Simulation summary

* Ir7Sc4Si6 (Im-3m, no. 229), Sb_Si center, 1 in 12: PW91 density of electronic states g(E) within roughly 0.4 eV on either side of the Fermi level 0.377 states/eV per atom
* CuZnPd2Ir4B4 (P1, no. 1): LDA density of electronic states g(E) within roughly 0.4 eV on either side of the Fermi level 0.330 states/eV per atom